At the DFT (PBE) level, Pt1 W1 (P4/mmm, No. 123) (-4.5% uniaxial strain along [110], other dimensions held) shows a softest optical mode frequency at q = 0 (negative if unstable) of 102.8 cm⁻¹.
At the PET-OMat-S (machine-learned potential) level, Se1 Ta3 Te5 (Cm, No. 8) shows a softest optical mode frequency at q = 0 (negative if unstable) of 59.04 cm⁻¹.
According to SevenNet-0 (machine-learned potential), LiAgCuS2 (C2/m) has a softest optical mode frequency at q = 0 (negative if unstable) of -58.31 cm⁻¹.
At the DFT (PBEsol) level, cubic BaTiO3 (Pm-3m, No. 221) (-1.6% biaxial strain in the (001) plane) shows a softest optical mode frequency at q = 0 (negative if unstable) of -216.4 cm⁻¹.
At the DFT-LDA level, La2TiMnO6 (Fm-3m) shows a softest optical mode frequency at q = 0 (negative if unstable) of -131.9 cm⁻¹.
At the MACE-MPA-0 (machine-learned potential) level, Cr1 N2 Ta1 (P4/mmm, No. 123) shows a softest optical mode frequency at q = 0 (negative if unstable) of -98.95 cm⁻¹.
According to SevenNet-l3i5+D3(BJ) (machine-learned potential), zincite (ZnO) (-2.4% biaxial strain in the (0001) plane) has a softest optical mode frequency at q = 0 (negative if unstable) of 83.00 cm⁻¹.
According to DFT-LDA, Ge5Si (P-3m1) (-1% biaxial strain in the (0001) plane) (remark: doubtful: differences from other cells or methods may come from unequal k-meshes, smearings or other settings) has a softest optical mode frequency at q = 0 (negative if unstable) of 42.85 cm⁻¹.
According to DFT (PBE), Hf2 Pd1 (I4/mmm, No. 139) has a softest optical mode frequency at q = 0 (negative if unstable) of 109.4 cm⁻¹.
At the PET-OMAD-S (machine-learned potential) level, Ge7 Si1 (P-43m, No. 215) (-1.6% biaxial strain in the (111) plane) shows a softest optical mode frequency at q = 0 (negative if unstable) of 68.20 cm⁻¹.
According to SevenNet-l3i5 (machine-learned potential), Hf4 S10 Zr1 (C2/m, No. 12) has a softest optical mode frequency at q = 0 (negative if unstable) of 45.23 cm⁻¹.
At the DFT (PBEsol) level, La1 Lu1 O3 (P3m1, No. 156) (+2% biaxial strain in the (0001) plane) shows a softest optical mode frequency at q = 0 (negative if unstable) of 98.14 cm⁻¹, an average high-frequency dielectric constant of 4.795, an isotropically averaged refractive index n(λ → ∞) of 2.190 and an optical birefringence (extraordinary minus ordinary) of -0.020.
According to r2SCAN meta-GGA, N2 Rb1 (I4/mmm, No. 139) (+1.5% biaxial strain in the (100) plane) has a softest optical mode frequency at q = 0 (negative if unstable) of 170.7 cm⁻¹.
At the PET-MAD-S 1.6 (machine-learned potential) level, B1 Cd2 La1 Ru2 (P4/mmm, No. 123) shows a softest optical mode frequency at q = 0 (negative if unstable) of 52.72 cm⁻¹.
According to DFT (PBE), Mo1 Si6 W2 (C222, No. 21) has a softest optical mode frequency at q = 0 (negative if unstable) of 153.1 cm⁻¹.
At the DFT (PBE) level, Hf1 Nb1 O6 Sr2 (P4/mmm, No. 123) shows a softest optical mode frequency at q = 0 (negative if unstable) of 50.85 cm⁻¹.
At the PET-OMat-S (machine-learned potential) level, Al1 O6 Sc1 Y2 (Fm-3m, No. 225) shows a softest optical mode frequency at q = 0 (negative if unstable) of -310.7 cm⁻¹.
According to PET-OMat-S (machine-learned potential), C4 Mo3 Si1 (P-43m, No. 215) has a softest optical mode frequency at q = 0 (negative if unstable) of 141.6 cm⁻¹.
According to SevenNet-l3i5 (machine-learned potential), O8 Ta1 V2 W1 (Cmm2, No. 35) (remark: not the ground state; doubtful: it relaxed to a cell whose proportions differ from the given one's by over 8%) has a softest optical mode frequency at q = 0 (negative if unstable) of 64.08 cm⁻¹.
According to GFN1-xTB (tight binding), hexagonal-diamond Ge (+3.6% biaxial strain in the (10-10) plane, other dimensions held) has a softest optical mode frequency at q = 0 (negative if unstable) of 55.26 cm⁻¹.
According to DFT (PBE), As1 Br1 Mg2 (R3m, No. 160) (at 6 GPa) has a softest optical mode frequency at q = 0 (negative if unstable) of 51.48 cm⁻¹.
According to MACE-MPA-0 (machine-learned potential), B2 C3 Cu6 O3 (Pmm2, No. 25) has a softest optical mode frequency at q = 0 (negative if unstable) of -168.7 cm⁻¹.
According to DFT-LDA, Au5HCl4 (I4/mmm) (remark: doubtful: it relaxed to a cell whose proportions differ from the given one's by over 8%) has a softest optical mode frequency at q = 0 (negative if unstable) of -423.9 cm⁻¹.
According to PET-OMAD-S (machine-learned potential), C1 Ge1 Hf1 Sn1 (R3m, No. 160) has a softest optical mode frequency at q = 0 (negative if unstable) of -25.88 cm⁻¹.